Crystal	Symmetry	Theory	Field gradient Vzz (Fe) [×10²¹ V/m²]	Field gradient's asymmetry (Fe)
C6H20FeN14O8	P-1	r2SCAN+rVV10	17.7	0.17